{"compound": "La4Ga2Al", "space_group": "R-3m", "method": "DFT-r2SCAN", "density of electronic states g(E) within roughly 0.2 eV on either side of the Fermi level [states/eV per atom]": 1.001}